VTlCs<sub>2</sub>Se<sub>4</sub> [I-42m], -2.25% uniaxial strain along [110]
functional: r2SCAN
calculated lowest direct bandgap: 1.869 eV